Calculated properties

HfTiO4 (Pc), (010) surface, 5.3 Å film / HSE06 / electron affinity: 3.65 eV